Calculated properties

At the DFT-r2SCAN level, CaPtPb$_{2}$O$_{6}$ (Cmmm) (at 2.5 GPa) shows a longest Pb bond length in the first coordination shell of 2.225 Å and a volumetric change of -1.817 %.